DFT results

* cubic O12Sb5Tb3 in I-43m: r2SCAN density 6.71 g/cm³, energy relative to competing phases -46 meV atom⁻¹
* Y2CdPb3 in Cmmm: r2SCAN compression modulus 57 GPa
* tetragonal Cu3GaS4 in I-42m: HSE06 max. atomic moment 0.24 μB, μ_0M_s 0.12 T
* trigonal CTa2(10-11) surface in P-31m: r2SCAN surface energy 3.2 J m⁻²